First-principles data

Q: What does r²SCAN give for a (110)-oriented Cs2KCrBr6 surface in Fm-3m, no. 225 (7.9 Å slab)?
A: The largest spin moment on one atom is 2.942 μB.

Task: estimate the HSE result for a sheet of LiSnBr3 in Cmc21 (2 layers).
Answer: calculated smallest direct gap 3.653 eV

Q: What does WC give for a (11-20)-oriented LuLaO2 surface in R-3m, no. 166 (6.7 Å slab) (remark: doubtful: it includes the strain energy of another functional's geometry)?
A: The surface energy is 1.7 J/m2.

Task: estimate the HSE result for the point defect In_V in Cs2VBr6 in Fm-3m, no. 225 (1 of 4 replaced) (remark: doubtful).
Answer: calculated widest gap near the Fermi level 1.249 eV

Task: estimate the HLE17 result for the point defect V_Si (q = 0) (site 6 of 6) in SnSi3C2Ge2 in Pm, no. 6 (32-atom host supercell).
Answer: density of states within about 0.4 eV of the Fermi level 0.128 states/eV per atom

Q: What does GGA-PBEsol give for a (110)-oriented MgSc2Hf surface in P4/mmm, no. 123 (6.8 Å slab)?
A: The work function is 3.4 eV.

Q: What does TASK give for Mg2Cu4SiGeS6Se2 in Cm?
A: The mean electron mass is 0.47 m_e.

Task: estimate the GGA-PBEsol result for Zr6C4NO in C2/m, no. 12.
Answer: volume 12 Å³/atom